When the (110) surface of HfTiSe4 (space group Imma) (5.2 Å film) is calculated with PBEsol, the E_vac − E_CBM is 4.91 eV.
We ran HSE06 on the HgRbF₂Br (110) surface (space group P2₁/m) (film thickness 3.9 Å) (remark: doubtful: it includes the strain energy of another functional's geometry) and found that its surface formation energy is 0.09 J/m2.